formula	system	method	remark	result
amorphous HfO2 with 6.7 OH per nm²	surface Hf atom (bonded to 6 O, and to I of the adsorbate; 3.2 Å below the adsorbate-free surface's top heavy atom) beside reacted HI (split into I (on Hf) and H (on O)), coverage 0.84 per nm²	r2SCAN on r2SCAN+rVV10 geometries	one small patch, and a learned potential made the glass; other products may be lower	Bader charge of Hf (ground state) 2.60 e; Bader charge of Hf (with the core hole, counting its charge) 2.69 e
(101)-oriented α-cristobalite SiO2 with a single-silanol surface concentration of 4.9 × 10¹⁴ cm⁻²	Hf atom (in C6H20HfN3O3Sn; bonded to 3 O and N, and to 2 O of the surface) of the adsorbed product of the step Hf-O-H* + Sn(NMe2)4 → Hf-O-Sn(NMe2)3* + HNMe2 (earlier: HfCl4 binds at O-H and loses Cl as HCl, then H2O replaces the grafted group's Cl with OH, releasing HCl (three times)), 0.61 nm⁻² coverage	r2SCAN on r2SCAN+rVV10 geometries	the product may have lower forms	Bader charge of Hf (ground state) 2.63 e; Bader charge of Hf (with the core hole, counting its charge) 2.79 e; adsorbate's gain of Bader electrons with the core hole (which overstates the charge transfer) 0.28